crystal & symmetry & case & theory & remark & static relative permittivity \\
\hline
GaO₄ScZn & R3m, rhombohedral & -0.75% (0001) biaxial strain & PBEsol & - & 16 \\
CsH₆IrSr & F4̄3m, cubic & - & r2SCAN & - & 12 \\
Mg2SiTe2Se2 & Fmm2 & - & PBEsol & - & 9 \\
InN₂Sc & R3m, rhombohedral & - & PBEsol & - & 13 \\
BeLiO₄V & I4̄, tetragonal & +2.25% (100) biaxial strain & PBEsol & - & 8 \\
CdMgO₂ & R3m, rhombohedral & pressurized to 4 GPa & PBEsol & doubtful & 8 \\
Ga₅N₈Sc₃ & P3m1, trigonal & fixed Ga₅Al₃N₈ cell & r2SCAN & - & 10 \\
Mg₂Rb₂SnTe₄ & C2/m, monoclinic & - & PBEsol & - & 23 \\